* Ga dangling bond (backed by three N) with the Ga replaced by Ge, near the interface of Si3N4 on the polar faces of GaN, interface 1 (Si3N4 on Ga-polar GaN(0001)), 0.6 Å into the GaN: DFT-r2SCAN (remark: one site in one model; shallow levels aren't counted) lowest-energy charge state with the Fermi level at the GaN valence band edge 2 e, stable charge state at the CBM of GaN 0.00 e